First-principles data

Ca<sub>4</sub>Au<sub>5</sub>Ge<sub>3</sub> [Cm, monoclinic]; DFT (r2SCAN); average Bader volume per Ca atom 13.6 Å^3; average Bader volume per Au atom 27.3 Å^3; average Bader volume per Ge atom 21.9 Å^3
Y8CP3Se3 [R-3m]; DFT (r2SCAN); average Bader volume per Y atom 18.1 Å^3; average Bader volume per C atom 22.5 Å^3; average Bader volume per P atom 31.7 Å^3; average Bader volume per Se atom 32.8 Å^3
MgTi<sub>4</sub>O<sub>8</sub> [F-43m, cubic]; r2SCAN+U; average Bader volume per Mg atom 5.5 Å^3; average Bader volume per Ti atom 7.4 Å^3; average Bader volume per O atom 14.7 Å^3
Ba6PS4 [Cmcm]; r2SCAN+rVV10; average Bader volume per Ba atom 30.4 Å^3; average Bader volume per P atom 47.0 Å^3; average Bader volume per S atom 36.8 Å^3
K2CaHgSb2 [Ibam]; r2SCAN+rVV10; average Bader volume per K atom 24.9 Å^3; average Bader volume per Ca atom 15.9 Å^3; average Bader volume per Hg atom 29.8 Å^3; average Bader volume per Sb atom 55.7 Å^3
LuRu<sub>3</sub>O<sub>9</sub> [P2<sub>1</sub>/m, monoclinic]; DFT (r2SCAN); average Bader volume per Lu atom 11.3 Å^3; average Bader volume per Ru atom 9.9 Å^3; average Bader volume per O atom 11.7 Å^3
CaPt3As [P4/nmm]; DFT (r2SCAN); average Bader volume per Ca atom 12.9 Å^3; average Bader volume per Pt atom 21.1 Å^3; average Bader volume per As atom 16.3 Å^3
FrCuO<sub>2</sub> [Cmcm, orthorhombic]; DFT (r2SCAN); average Bader volume per Fr atom 42.0 Å^3; average Bader volume per Cu atom 12.7 Å^3; average Bader volume per O atom 16.2 Å^3
YBi(PO4)2 [I-4m2]; DFT (r2SCAN); average Bader volume per Y atom 12.1 Å^3; average Bader volume per Bi atom 15.6 Å^3; average Bader volume per P atom 2.8 Å^3; average Bader volume per O atom 14.6 Å^3
K<sub>3</sub>La<sub>3</sub>HfTe<sub>8</sub> [R-3m, rhombohedral]; r2SCAN+rVV10; average Bader volume per K atom 22.8 Å^3; average Bader volume per La atom 23.8 Å^3; average Bader volume per Hf atom 15.6 Å^3; average Bader volume per Te atom 51.7 Å^3
SrCuAs [P6<sub>3</sub>/mmc, hexagonal]; DFT (r2SCAN); average Bader volume per Sr atom 18.8 Å^3; average Bader volume per Cu atom 18.2 Å^3; average Bader volume per As atom 30.0 Å^3
AlVO<sub>4</sub> [C222<sub>1</sub>, orthorhombic]; DFT (r2SCAN); average Bader volume per Al atom 3.6 Å^3; average Bader volume per V atom 7.6 Å^3; average Bader volume per O atom 19.8 Å^3
Mg<sub>4</sub>Co<sub>7</sub>P<sub>6</sub> [Im-3m, cubic]; DFT (r2SCAN); average Bader volume per Mg atom 4.9 Å^3; average Bader volume per Co atom 12.0 Å^3; average Bader volume per P atom 16.8 Å^3
NbNiRu [Amm2]; DFT (r2SCAN); average Bader volume per Nb atom 12.8 Å^3; average Bader volume per Ni atom 12.5 Å^3; average Bader volume per Ru atom 16.3 Å^3
MgSc5N6 [C2/m]; DFT (r2SCAN); average Bader volume per Mg atom 4.9 Å^3; average Bader volume per Sc atom 8.6 Å^3; average Bader volume per N atom 14.6 Å^3
TiPd<sub>2</sub>Au<sub>2</sub> [P2<sub>1</sub>/m, monoclinic]; DFT (r2SCAN); average Bader volume per Ti atom 9.8 Å^3; average Bader volume per Pd atom 16.6 Å^3; average Bader volume per Au atom 18.4 Å^3
MgAg2Ga [P4/mmm]; DFT (r2SCAN); average Bader volume per Mg atom 6.0 Å^3; average Bader volume per Ag atom 21.9 Å^3; average Bader volume per Ga atom 19.2 Å^3
Zr3Tc2Al [P4/mmm]; DFT (r2SCAN); average Bader volume per Zr atom 14.6 Å^3; average Bader volume per Tc atom 22.6 Å^3; average Bader volume per Al atom 20.4 Å^3
SrCoRhP<sub>2</sub> [I-4m2, tetragonal]; DFT (r2SCAN); average Bader volume per Sr atom 18.4 Å^3; average Bader volume per Co atom 12.1 Å^3; average Bader volume per Rh atom 17.2 Å^3; average Bader volume per P atom 20.4 Å^3
NbCuP<sub>2</sub> [Pnma, orthorhombic]; DFT (r2SCAN); average Bader volume per Nb atom 12.7 Å^3; average Bader volume per Cu atom 11.2 Å^3; average Bader volume per P atom 17.0 Å^3
LuNiGa [Pnma, orthorhombic]; DFT (r2SCAN); average Bader volume per Lu atom 14.7 Å^3; average Bader volume per Ni atom 17.7 Å^3; average Bader volume per Ga atom 18.0 Å^3
BaYCuTe<sub>2</sub>Se [Cmcm, orthorhombic]; r2SCAN+rVV10; average Bader volume per Ba atom 27.3 Å^3; average Bader volume per Y atom 15.6 Å^3; average Bader volume per Cu atom 15.7 Å^3; average Bader volume per Te atom 41.1 Å^3; average Bader volume per Se atom 31.2 Å^3
LaCuGa3 [I-4m2]; DFT (r2SCAN); average Bader volume per La atom 22.5 Å^3; average Bader volume per Cu atom 16.6 Å^3; average Bader volume per Ga atom 18.7 Å^3
Sc<sub>2</sub>CuAu [Fm-3m, cubic]; DFT (r2SCAN); average Bader volume per Sc atom 11.2 Å^3; average Bader volume per Cu atom 20.9 Å^3; average Bader volume per Au atom 29.5 Å^3